First-principles data

CuCr3TeS4 (Pna21, #33) by a test of r²SCAN's magnetic order (no splitting calculated) → mean altermagnetic splitting in HSE06 0.000 eV
vanadium manganese silicide (V2Mn4Si5) (Ibam, #72) by DFT-r2SCAN → energy of formation -0.43 eV/atom